| Compound | Space group | Method | Remark | Magnetization M [μB/atom] |
|---|---|---|---|---|
| NiNb2Se6 | P-3m1, no. 164 | r²SCAN+rVV10 | the magnetic order is undecided | 0.17 |
| Sc2MgPo2Te2 | R-3m, no. 166 | r²SCAN+rVV10 | - | 0.00 |
| MnBi2 | I4/mcm | r²SCAN | - | 0.00 |
| LaThCu4 | P6/mmm, no. 191 | r²SCAN | - | 0.00 |
| LaRuGe3 | I4mm | r²SCAN | - | 0.00 |
| AgCdSb2O7 | R3m | r²SCAN | the magnetic order is undecided | 0.05 |
| Tl7Sm6SnSe14 | R-3, no. 148 | r²SCAN+rVV10 | 4f moments left out | 0.00 |
| ordered Cs0.5Li0.5YO2 | P6_3mc, no. 186 | r²SCAN | - | 0.00 |